First-principles data

With transition-state theory on rev-vdW-DF2//r2SCAN+rVV10, we obtain for the reaction Si2H6(g) + H* → SiH3* + SiH4(g) (exchange with a surface group; the two bonds swap partners) at a surface Ge atom next to Ge on H-covered Si(001)-2×1 (slab model with a 2.36 nm² lateral cell) (remark: not checked against measurements) a log₁₀ of the first-order rate constant for reaction from the adsorbed state, in s⁻¹, at 800 °C of 3.7.

With transition-state theory on HSE06-D3(BJ)//r2SCAN+rVV10, we obtain for the reaction H* + H* → H2(g) (recombinative desorption) at the two atoms of one dimer (Si-H and Si-H) on H-covered Si(001)-2×1, strained by −3.0% in its plane (2.22 nm² cell) (remark: r2SCAN+rVV10 missed its lab check on barriers) a log10 of k in 1/s for the activated step at a temperature of 400 °C of -5.9, a log10 of k in 1/s for the activated step at a temperature of 600 °C of -1.5, a log10 of k in 1/s for the activated step at a temperature of 800 °C of 1.3 and a log10 of k in 1/s for the activated step at a temperature of 1000 °C of 3.2.

Calculations on the etch step (*O)3SnF + HF(g) → (*O)2SnF2···*OH (HF adding across the Sn-O back bond; Sn in place of the reacting Si atom) on α-cristobalite SiO2(101) at a single-silanol coverage of 4.9 groups/nm² (simulation box with 1.63 nm² in-plane area) with transition-state theory on HSE06-D3(BJ)//r2SCAN+rVV10 (remark: r2SCAN+rVV10 missed its lab check on barriers; a lower adsorbed state, with the proton already passed, may exist) yield a base-10 logarithm of the first-order rate constant in s⁻¹ for reaction of the adsorbed reactant at 25 °C of 8.8, a base-10 logarithm of the first-order rate constant in s⁻¹ for reaction of the adsorbed reactant at 250 °C of 10.6 and a base-10 logarithm of the first-order rate constant in s⁻¹ for reaction of the adsorbed reactant at 600 °C of 11.6.

Calculations on the reaction SiH3* → SiH* + H2(g) (elimination from an adsorbed fragment; the group's H leaves with one of its own H atoms) at the two atoms of one dimer (Ge-SiH3 and Ge-H) on Ge(001)-(2×1) with all other surface sites capped by H (slab model with a 2.56 nm² lateral cell) with transition-state theory on rev-vdW-DF2//r2SCAN+rVV10 (remark: not checked against measurements) yield a log10 of k in 1/s for the activated step at a temperature of 300 °C of -3.9, a log10 of k in 1/s for the activated step at a temperature of 400 °C of -1.3 and a log10 of k in 1/s for the activated step at a temperature of 500 °C of 0.6.

Calculations on the reaction N-H* + AlEt3 → N-AlEt2* + C2H6 (first ligand exchange) on β-Si3N4(0001), surface coverage 6.0 NH2 nm⁻² and 6.0 NH nm⁻² (slab model with a 1.50 nm² lateral cell) with transition-state theory on HSE06-D3(BJ)//r2SCAN+rVV10 (remark: r2SCAN+rVV10 missed its lab check on barriers) yield a log₁₀ of the first-order rate constant for reaction from the adsorbed state, in s⁻¹, at 100 °C of -2.2, a log₁₀ of the first-order rate constant for reaction from the adsorbed state, in s⁻¹, at 200 °C of 0.9, a log₁₀ of the first-order rate constant for reaction from the adsorbed state, in s⁻¹, at 300 °C of 3.0 and a log₁₀ of the first-order rate constant for reaction from the adsorbed state, in s⁻¹, at 400 °C of 4.4.

Calculations on the etch step (*C)3Si(OH) + HF(g) + H2O(g) → (*C)3SiF + H2O(g) + H2O(g) (HF replacing OH, with H2O as the proton's relay) on 4H-SiC(0001), with one OH on each top Si atom (0.98 nm² cell) with transition-state theory on rev-vdW-DF2//r2SCAN+rVV10 (remark: r2SCAN+rVV10 missed its lab check on barriers; on the hexagonally stacked one of this polytype's two terraces) yield a base-10 logarithm of the first-order rate constant in s⁻¹ for reaction of the adsorbed reactant at 25 °C of -14.8, a base-10 logarithm of the first-order rate constant in s⁻¹ for reaction of the adsorbed reactant at 250 °C of -3.9 and a base-10 logarithm of the first-order rate constant in s⁻¹ for reaction of the adsorbed reactant at 600 °C of 1.8.